DFT results

With r2SCAN+rVV10 shifted to the HSE06 gap, we obtain for Br₂O₂PrTb in P4mm a RI at 589 nm (polarization ⊥ c) of 2.11 and a n (E ∥ c, λ = 589 nm) of 2.03.